Computed values

When a vacancy of O next to interstitial H in monoclinic HfO2 in P21/c (charge -2, spin 1/2, on the O site with 4 Hf at a mean 2.20 Å, about C1 symmetry, nucleus: Hf with 7 O at 2.05 to 2.33 Å and 1 H at 2.49 Å, 5.67 Å from the atom with the most spin) is calculated with HSE06 (remark: hardly checked against measurements for such a metal; the orbital term is left out, and may be large; the isotropic part lacks core polarization), the principal component of A(¹⁷⁷Hf) with the smallest absolute value is 11.2 MHz, the intermediate-magnitude principal value of the ¹⁷⁷Hf hyperfine tensor is 11.6 MHz and the ¹⁷⁷Hf A-tensor eigenvalue of largest magnitude is 12.0 MHz.